Simulation summary

crystal & case & theory & remark & tr(ε∞)/3 \\
\hline
Hf0.5Zr0.5O2, tetragonal, S.G. P42/nmc, 6.25% of cation sites occupied by Ti & clamped to the polar phase's (111) plane at +1% biaxial strain, in its own lowest orientation, one quasi-random Hf15Zr15Ti2O64 cell & r²SCAN & not checked against measurements; the tetragonal cell is distorted, and is tetragonal only on average & 4.94 \\
Al:HfO2, tetragonal P42/nmc, 6.25% cation-site substitution with 1.56% compensating and 3.12% additional uncompensated O-site vacancies & stress-free, one quasi-random Hf30Al2O61 cell & PBEsol & not checked against measurements; the tetragonal cell is distorted, and is tetragonal only on average & 5.39 \\
polar orthorhombic ZrO2 (space group Pca2_1) with 6.25% of the cations replaced by Ga and 6.25% by Nb & stress-free, one quasi-random Zr28Ga2Nb2O64 cell & PBEsol & not checked against measurements & 5.58 \\
polar orthorhombic (Pca21) ZrO2 with Y on 6.25% of the cation sites and Nb on 6.25% of the cation sites & stress-free, one quasi-random Zr28Y2Nb2O64 cell & LDA & not checked against measurements & 5.55 \\